DFT results

Calculations on Sc diffusion in bulk Ru with GGA-PBEsol (remark: the same calculation in r2SCAN missed its lab check) yield an activation energy of diffusion, Ea, with any defect formation energy included of 5.08 eV.

Calculations on magnesium diffusion along the Σ9 (114)[1-10] symmetric tilt grain boundary in bcc Mo with r²SCAN (remark: this method missed its lab check) yield an Ea along [22-1], with any defect formation energy included of 3.71 eV.

Calculations on As diffusion in fcc Rh (bulk) with GGA-PBEsol (remark: the same calculation in r2SCAN missed its lab check) yield an activation energy of diffusion, Ea, with any defect formation energy included of 3.12 eV.